First-principles data

- tetragonal Ti-V-Mn compound Ti5VMn4 (P4/mmm): DFT-r2SCAN C_abs/V of a small sphere in water (400–700 nm) 12 μm²/μm³, C_abs/V of a small sphere in water (700–1350 nm) 7.1 μm²/μm³
- monoclinic magnesium palladium silicide (Mg2Pd2Si) (C2/c): DFT-HSE06 theoretical band gap Eg 0.00 eV
- monoclinic Sr-Ag-In compound Sr3AgIn3 (C2/m): DFT-r2SCAN elastic constant C11 56.4 GPa, elastic constant C12 24.4 GPa, elastic constant C13 21.4 GPa, elastic constant C22 37.4 GPa, elastic constant C23 25.2 GPa, elastic constant C33 65.3 GPa
- cubic ZrHfSrBaO6 (F-43m): DFT-r2SCAN electron effective mass 0.54 m0
- CsAuI2Br (I4/mmm): r2SCAN+rVV10 V/N 38.1 Å³/atom
- cubic Li-Ca-Al compound LiCa2Al (Fm-3m): DFT-r2SCAN real part of the dielectric function at 633 nm 0.48, imaginary part of the dielectric function at 633 nm 9.0
- triclinic InNi2GeO6 (P1): r2SCAN+U formation energy from the elements -1.52 eV atom⁻¹
- tetragonal tantalum molybdenum silicide (Ta2MoSi2) (P4/mbm): DFT-r2SCAN ρλ figure of merit along the worst transport axis 15.9 ×10⁻¹⁶ Ω m²
- Rb3InNp2S6 (C2/m): r2SCAN+rVV10 site-resolved magnetic moment (In) 0.04 Bohr magnetons, site-resolved magnetic moment (Np) 3.64 Bohr magnetons
- Na2Er2B2TeO10 (P21/c): DFT-r2SCAN shear modulus G 50.8 GPa, modulus of elasticity 133 GPa, ν 0.30, ρ 5.71 g cm⁻³, bulk modulus 112 GPa, universal elastic anisotropy (AU) 0.58
- orthorhombic Ba-Ag-In compound Ba6AgIn5 (Cmmm): DFT-r2SCAN intensity reflection coefficient at 450 nm 58 %, intensity reflection coefficient at 550 nm 62 %, intensity reflection coefficient at 633 nm 61 %, intensity reflection coefficient at 650 nm 61 %
- orthorhombic Mo-Pt compound MoPt2 (Immm): DFT-r2SCAN imaginary part of the interband dielectric function at 3 eV 31, imaginary part of the interband dielectric function at 5 eV 9.1
- monoclinic Cu3Te2O6Cl2 (C2/m): r2SCAN+U+rVV10 n(Cu 3d) per atom summed over filled states 9.2, Cu 3d-band center vs. VBM (occupied states) -3.34 eV, n(Te 5s) per atom summed over filled states 1.3, Te 5s-band center vs. VBM (occupied states) -8.66 eV, n(Te 5p) per atom summed over filled states 2.0, Te 5p-band center vs. VBM (occupied states) -4.34 eV
- Li3(NH2)2I (Cmc21): DFT-r2SCAN shortest N–H distance 1.02 angstrom, shortest Li–N distance 2.00 angstrom, shortest Li–I distance 2.71 angstrom
- Li2Ba4Cd3P6 (Cmcm): r2SCAN+rVV10 shear modulus G 36.2 GPa, modulus of elasticity 88.0 GPa, ν 0.21, ρ 4.84 g cm⁻³, bulk modulus 51.1 GPa, universal elastic anisotropy (AU) 0.07
- triclinic C16H14N2S3 (P-1): r2SCAN+rVV10 E_above_hull 214 meV/atom, cohesive energy 4.96 eV atom⁻¹, ρ 1.49 g cm⁻³